Q: What does r²SCAN+D3(BJ) give for CaMgAg4 [F-43m, no. 216]?
A: The average DOS within approximately ±0.4 eV of the Fermi level is 0.450 states/eV per atom.

Task: estimate the r2SCAN meta-GGA result for neutral H_i in Ti4MnSe8 [I-4m2, no. 119] (calculated in a cell of 26 atoms).
Answer: average DOS within approximately ±0.4 eV of the Fermi level 0.415 states/eV per atom, spin polarization near the Fermi level 61.41 %, net μ_spin per cell 12.98 μ_B and highest spin moment of any atom 4.316 μ_B

Q: What does r2SCAN meta-GGA give for neutral Vac_Al (12-fold site) in LuFe4Al8 [I4/mmm, no. 139] (calculated in a cell of 26 atoms)?
A: The average DOS within approximately ±0.4 eV of the Fermi level is 0.499 states/eV per atom, the spin polarization near the Fermi level is -34.96 %, the net μ_spin per cell is 14.42 μ_B and the highest spin moment of any atom is 2.003 μ_B.

Q: What does WC give for CuZnO2 [P3m1, no. 156]?
A: The average DOS within approximately ±0.4 eV of the Fermi level is 0.766 states/eV per atom.

Task: estimate the DFT-LDA result for As_N (next to 3 Ca and 3 Zr) in Ca4Zr3TaN8 [R-3m, no. 166] (site fraction 1/16).
Answer: average DOS within approximately ±0.4 eV of the Fermi level 0.144 states/eV per atom

Q: What does DFT (PBEsol) give for W substituting for Ti (10-fold site) in Ti3Co5 [Cmmm] (1 in 12)?
A: The average DOS within approximately ±0.4 eV of the Fermi level is 0.757 states/eV per atom, the net μ_spin per cell is 0.000 μ_B and the highest spin moment of any atom is 0.000 μ_B.

Q: What does r2SCAN meta-GGA give for Sc3Cu2Zn3 [P-62m, no. 189]?
A: The average DOS within approximately ±0.4 eV of the Fermi level is 0.737 states/eV per atom.

Q: What does vdW-DF2 give for Zn substituting for Al in Pt2CuAl [P4/mmm] (1 in 8)?
A: The average DOS within approximately ±0.4 eV of the Fermi level is 0.231 states/eV per atom.

Q: What does HISS give for neutral Vac_N in Zr6N2O [Pnnm, no. 58] (calculated in a cell of 36 atoms)?
A: The average DOS within approximately ±0.4 eV of the Fermi level is 0.432 states/eV per atom.

Task: estimate the HSE06 hybrid DFT result for Ba_La (8-fold site) in La4IrO7 [C2/m, no. 12] (site fraction 1/12) (remark: doubtful: the k-points may have missed a band edge, or a crossing of bands).
Answer: average DOS within approximately ±0.4 eV of the Fermi level 0.096 states/eV per atom

Q: What does rev-vdW-DF2 give for Rh_Si in Heusler-type Mn3Si (with 25% rhodium) (remark: doubtful: the result may owe much to the strain of another method's geometry)?
A: The average DOS within approximately ±0.4 eV of the Fermi level is 1.203 states/eV per atom, the spin polarization near the Fermi level is 42.90 %, the net μ_spin per cell is 1.378 μ_B and the highest spin moment of any atom is 2.818 μ_B.

Q: What does rVV10+SOC give for As_Ta in 2Ha-TaSe2 (site fraction 1/8)?
A: The average DOS within approximately ±0.4 eV of the Fermi level is 0.584 states/eV per atom.